{"compound": "ordered In0.5Al1.5O3", "space_group": "Cm", "method": "TPSS", "calculated band gap [eV]": 2.60}
{"compound": "ordered Sn0.5Si0.5O2", "space_group": "C2221", "system": "-1% biaxial strain in the (001) plane", "method": "WC", "calculated band gap [eV]": 3.03}
{"compound": "W2Mo2STe7", "space_group": "Pm", "system": "+2% uniaxial strain along [100], other dimensions held", "method": "DFT-PBE", "calculated band gap [eV]": 0.56}
{"compound": "α-gallium mononitride", "system": "+0.5% uniaxial strain along [11-20]", "method": "HSE06@PBE", "calculated band gap [eV]": 2.89, "measured": "unstrained GaN (hexagonal, P63mc): band gap 3.45 eV"}